Simulation summary

| Crystal | Symmetry | Case | experimental value | Method | Remark | Result |
|---|---|---|---|---|---|---|
| LaYCo2O6 | R32 | - | - | LDA | - | average DOS within approximately ±0.4 eV of the Fermi level 0.552 states/eV per atom |
| Cd3SSeTe | Imm2 | (100) surface, 6.6 Å film | - | PBE0@PBE | - | calculated bandgap energy 2.6 eV |
| SbNiO3 | R3 | V_Sb[0] defect (site 2 of 2), 40-site supercell, all Δμ = 0 relative to the elemental phases | - | r2SCAN+rVV10 | doubtful: it includes the strain energy of another functional's geometry | defect formation enthalpy ΔHf 1.9 eV |
| rhombohedral boron nitride | - | ultrathin sheet, 3-layer | - | r2SCAN+rVV10 | - | cleaving energy 0.4 J/m2 |
| Ti3MoN2 | Imm2 | (010)-oriented surface, film thickness 8.3 Å | - | LDA | - | average DOS within approximately ±0.2 eV of the Fermi level 0.905 states/eV per atom |
| cubic CsO4Cl | F-43m | (001)-oriented surface, film thickness 12.1 Å | - | PBE | - | calculated bandgap energy 5.3 eV |
| InGaSb2 | Pmn21 | (100) surface, 6.7 Å film | - | r2SCAN | - | average nearest-neighbor distance ⟨dNN⟩ 2.696 angstrom; film thickness t from the outermost nuclear positions 5.166 angstrom; shortest interatomic distance d_min 2.628 angstrom |
| InGaSSe | - | ultrathin sheet | - | PBE | - | VBM depth below vacuum 5.8 eV |
| InGa5N6 | R3 | Si_Ga defect (site 3 of 3), site fraction 1/10 | - | MACE-MPA-0 (machine-learned potential) | - | ΔE_sub -1.1 eV |
| In2Ga2P3As | Pm | - | - | PET-OMat-S (machine-learned potential) | - | atomic volume 24 Å3/atom |
| GaVC2 | P63mc | (10-10) surface, 5.7 Å film | - | optB88-vdW | - | VBM depth below vacuum 5.5 eV |
| NaCl-type barium monotelluride | - | (110)-oriented surface, film thickness 4.9 Å | BaTe (cubic, Fm-3m): electron affinity 1.43 eV (298 K) | PBE | - | CBM depth below vacuum 1.2 eV |
| Ga6TeSe5 | - | sheet | - | PBE | - | average nearest-neighbor distance ⟨dNN⟩ 2.494 angstrom; vertical distance between the top and bottom atoms 5.249 angstrom; lattice parameter along the a axis 3.879 angstrom; lattice parameter b 22.79 angstrom; average distance d_avg from Te to the 3 nearest atoms 2.683 angstrom; average distance d_avg from Se to the 3 nearest atoms 2.513 angstrom |
| ordered AlP0.2As0.8 | R3m | Ge_P defect, site fraction 1/4 | - | WC | doubtful: it includes the strain energy of another functional's geometry | ΔE_sub 2.1 eV |
| TiTaNbC3 | I4mm | V_C[0] defect (next to 1 Nb, 4 Ta and 1 Ti), periodic cell with 30 atoms | - | r2SCAN | - | mean radial shift ⟨Δr⟩ of the defect's first neighbours (negative if inward) 0.086 angstrom; maximum host-atom displacement 0.100 angstrom |
| HfV2TiO8 | Pmmm | - | - | PBEsol | doubtful | average DOS within approximately ±0.4 eV of the Fermi level 0.412 states/eV per atom; spin polarisation in the vicinity of the Fermi level 93.83 % |